Compound & System & Method & Remark & Bond cleavage energy at 0 K [eV] \\
\hline
gas-phase dissociation AlCl(OtBu) → AlCl + OtBu & - & CCSD(T)//ωB97X-D3(BJ) & not checked against measurements & 2.96 \\
gas-phase dissociation SnF4(PMe3) → SnF4 + PMe3 & - & ωB97M-V//ωB97X-D3(BJ) & not checked against measurements & 1.38 \\
gas-phase dissociation TiCp(NH2)2 → Ti(NH2)2 + Cp & - & ωB97M-V//ωB97X-D3(BJ) & not checked against measurements & 4.21 \\
gas-phase dissociation RuCpMe → RuCp + CH3 & - & B2GP-PLYP-D3(BJ)//ωB97X-D3(BJ) & not checked against measurements & 2.97 \\
gas-phase dissociation Ge(OMe)2 → Ge(OMe) + OCH3 & - & CCSD(T)//ωB97X-D3(BJ) & not checked against measurements & 4.04 \\
H atom loss from gaseous HOI to form IO & - & CCSD(T)//ωB97X-D3(BJ) & not checked against measurements & 4.13 \\
gas-phase dissociation SiH(OEt)3 → Si(OEt)3 + H & - & PBE0-D3(BJ)//ωB97X-D3(BJ) & not checked against measurements & 3.91 \\
SnCl₂(NH₃)(g) dissociating to SnCl₂(g) and NH₃(g) & - & B2GP-PLYP-D3(BJ)//ωB97X-D3(BJ) & not checked against measurements & 0.89 \\
gas-phase dissociation Ir(MeCp)(CO) → Ir(CO) + MeCp & - & ωB97M-V//ωB97X-D3(BJ) & not checked against measurements; a ground state's spin is unsure & 3.16 \\
Cl atom loss from gaseous BCl₂ to form BCl & - & CCSD(T)//ωB97X-D3(BJ) & not checked against measurements & 3.29 \\
the gas-phase dissociation Ru(allyl)I(CO)3 → RuI(CO)3 + allyl & - & r2SCAN-D4//ωB97X-D3(BJ) & not checked against measurements & 2.40 \\
gas-phase dissociation CuMe → Cu + CH3 & - & r2SCAN-D4//ωB97X-D3(BJ) & not checked against measurements & 2.42 \\
Br atom loss from gaseous GeBr₂I to form GeBrI & - & PBE0-D3(BJ)//ωB97X-D3(BJ) & not checked against measurements & 1.71 \\
gas-phase dissociation CoCp(CNMe) → Co(CNMe) + Cp & CNMe: methyl isocyanide & r2SCAN-D4//ωB97X-D3(BJ) & not checked against measurements & 3.86 \\
F atom loss from gaseous AlF₂ to form AlF & - & B2GP-PLYP-D3(BJ)//ωB97X-D3(BJ) & not checked against measurements & 4.55 \\
O atom loss from gaseous Ir(O)H to form IrH & - & PBE0-D3(BJ)//ωB97X-D3(BJ) & not checked against measurements & 4.61 \\
the gas-phase dissociation AlHFCl → AlFCl + H & - & ωB97M-V//ωB97X-D3(BJ) & not checked against measurements & 3.66 \\
SnCl₄(PH₃)(g) dissociating to SnCl₄(g) and PH₃(g) & - & r2SCAN-D4//ωB97X-D3(BJ) & not checked against measurements & 0.13 \\
the gas-phase dissociation N2 → N + N & parent molecule: nitrogen & r2SCAN-D4//ωB97X-D3(BJ) & not checked against measurements & 9.37 \\
the gas-phase dissociation CHF2Br → CHF2 + Br & - & r2SCAN-D4//ωB97X-D3(BJ) & not checked against measurements & 2.89 \\
BH₂(SiH₃)(g) dissociating to BH₂(g) and SiH₃(g) & - & r2SCAN-D4//ωB97X-D3(BJ) & not checked against measurements & 3.40 \\
gas-phase diatomic NbBr dissociating to Nb + Br & - & PBE0-D3(BJ)//ωB97X-D3(BJ) & not checked against measurements; includes a large, rough spin-orbit shift & 3.86 \\
Cl atom loss from gaseous SF₄Cl to form SF₄ & - & CCSD(T)//ωB97X-D3(BJ) & not checked against measurements & 0.11 \\
dissociation of gaseous C₄F₁₀ into two C₂F₅ fragments & parent molecule: decafluorobutane & ωB97M-V//ωB97X-D3(BJ) & not checked against measurements & 3.77 \\